{"compound": "zero-bias MIM junction of FE Hf0.5Zr0.5O2(001) (Pca2_1) with W(110) on both sides", "system": "8 cation planes thick, ordered alloy, bcc W strained to fit the film, abrupt single-domain model, polarization counted from cubic fluorite, with 1/2 O removed and 1/2 N added for each outermost cation at its top interface", "method": "r²SCAN+rVV10", "remark": "not checked against measurements; such voltages were far off in lab checks, mostly with the wrong sign", "built-in voltage (top electron barrier minus bottom, at zero displacement field) [V]": -0.26}
{"compound": "a shorted capacitor of tetragonal (P4mm) PbTiO3 (001) between SrO-ended SrRuO3(001) electrodes", "system": "17 cation planes thick, ending in TiO2, cubic perovskite SrRuO3 strained to fit the film, abrupt single-domain model, with Hf in place of all the outermost cations at its top interface", "method": "RPBE on r²SCAN+rVV10 geometries", "remark": "not checked against measurements; sensitive to spin; a band edge is near the Fermi level in r2SCAN+rVV10, so carriers may spill into the film; carriers spilled into the film in r2SCAN+rVV10, so barriers and fields reflect a pinned band edge, not the interface; such voltages were far off in lab checks, mostly with the wrong sign", "built-in voltage (top electron barrier minus bottom, at zero displacement field) [V]": -0.16}
{"compound": "a shorted capacitor of wurtzite Al0.67Sc0.33N (0001) between Al(111) electrodes", "system": "8 cation planes thick, ordered alloy with zigzag chains of the rarer cation, fcc Al strained to fit the film, abrupt single-domain model, with 1/3 H added for each outermost cation at its top interface", "method": "r²SCAN+rVV10", "remark": "not checked against measurements; an electrode reconstructed; such voltages were far off in lab checks, mostly with the wrong sign", "built-in voltage (top electron barrier minus bottom, at zero displacement field) [V]": -0.05}
{"compound": "MFM capacitor at 0 V (ferroelectric: tetragonal P4mm KNbO3 (001), both electrodes: Al (001))", "system": "16 cation planes thick, ending in NbO2 below and KO above, fcc Al strained to fit the film, abrupt single-domain model", "method": "PBEsol on r²SCAN+rVV10 geometries", "remark": "not checked against measurements; an electrode reconstructed; sensitive to the k-mesh; carriers spilled into the film in r2SCAN+rVV10, so barriers and fields reflect a pinned band edge, not the interface; such voltages were far off in lab checks, mostly with the wrong sign", "built-in voltage (top electron barrier minus bottom, at zero displacement field) [V]": 0.22}
{"compound": "a shorted capacitor of tetragonal (P4mm) PbTiO3 (001) between Pt(001) electrodes", "system": "17 cation planes thick, ending in TiO2, fcc Pt strained to fit the film, abrupt single-domain model, with Hf in place of all the outermost cations at its top interface", "method": "RPBE on r²SCAN+rVV10 geometries", "remark": "not checked against measurements; such voltages were far off in lab checks, mostly with the wrong sign", "built-in voltage (top electron barrier minus bottom, at zero displacement field) [V]": 0.31}
{"compound": "zero-bias MIM junction of FE Hf0.5Zr0.5O2(001) (Pca2_1) with Mo(110) on both sides", "system": "8 cation planes thick, ordered alloy, bcc Mo strained to fit the film, abrupt single-domain model, polarization counted from cubic fluorite, with 1/2 O removed for each outermost cation at its top interface", "method": "RPBE on r²SCAN+rVV10 geometries", "remark": "not checked against measurements; such voltages were far off in lab checks, mostly with the wrong sign", "built-in voltage (top electron barrier minus bottom, at zero displacement field) [V]": -0.28}